First-principles data

RbScO2 [I-42d], (110) surface, 4.2 Å film by SevenNet-0 (machine-learned potential) -> surface energy 0.9 J m⁻²
Sr₂ZnPAs(100) surface [Cmc2₁, #36], 6.3-Å-thick slab by PET-OMat-S (machine-learned potential) -> surface energy 0.8 J m⁻²
RhPdZnGa(110) surface [P4mm, #99], 8.6-Å-thick slab by LDA (remark: doubtful: it includes the strain energy of another functional's geometry) -> surface energy 1.6 J m⁻²
ordered Ge₀.₅Si₀.₅C(100) surface [Ama2, #40], 7.9-Å-thick slab by PBEsol -> surface energy 0.4 J m⁻²